## (001) C49 titanium disilicide surface, film 5.3 angstroms in thickness
DFT-PBE results
work function: 4.25 eV
experiment: TiSi2 (Fddd): work function 4 eV (approximate mid-value of reported values)